{"compound": "RbKPt", "space_group": "Pnma", "method": "r2SCAN", "r2SCAN high-frequency relative permittivity": 5.44}
{"compound": "KNbTe2", "space_group": "R3m", "method": "r2SCAN", "r2SCAN high-frequency relative permittivity": 12.83}
{"compound": "CaScO(BO₃)", "space_group": "Pnma", "method": "r2SCAN", "r2SCAN high-frequency relative permittivity": 3.35}
{"compound": "WSi₂N₄", "space_group": "R3m", "method": "r2SCAN", "r2SCAN high-frequency relative permittivity": 6.49}